Computed values

| crystal | symmetry | case | theory | remark | lowest zone-centre optic mode frequency (negative when imaginary) [cm^-1] |
|---|---|---|---|---|---|
| Ga₃InAs₂Sb₂ | Amm2 | - | GGA-PBE | - | 35.40 |
| GePb₃ | P4̄m2 | - | GGA-PBE | - | 11.29 |
| GaIn₃Se₃S | - | isolated sheet, biaxially strained in plane by -0.75% | GGA-PBEsol | - | 41.43 |
| SbGaAl₆N₈ | Pm | - | PET-OMAD-S (machine-learned potential) | - | 58.85 |
| WTa | Cmmm | - | EAM (force field) | - | 100.8 |
| Pb2FeTaO6 | P4/mmm | - | PET-OMat-S (machine-learned potential) | not the ground state | -89.63 |
| GaTe | - | isolated sheet | optB88-vdW | - | 48.42 |
| SnPtS4 | P2/m | -1.5% biaxial strain in the (001) plane | PBE+D3(BJ) | - | 101.6 |
| NiAgK₂F₆ | Fm3̄m | - | SevenNet-0 (machine-learned potential) | - | -57.70 |
| Ca₃AsSb | Pm3̄m | uniaxial strain ∥ [110]: +2.4% | GGA-PBEsol | - | -67.58 |
| SnSi₅ | P3m1 | - | GGA-PBEsol | - | 65.98 |
| ordered Mg₀.₅Zn₀.₅Cl₂ | P2/m | - | PET-OMat-S+D3(BJ) (machine-learned potential) | - | 86.25 |
| VTaC₂ | P4/mmm | - | GGA-PBEsol | - | 203.8 |
| HgLi₂SiTe₄ | I4̄2m | - | GGA-PBEsol | - | 30.51 |
| HfSiC₂ | P3m1 | - | GGA-PBE | - | 31.87 |
| LaAl4 | I4/mmm | - | PET-OMat-S (machine-learned potential) | - | 101.9 |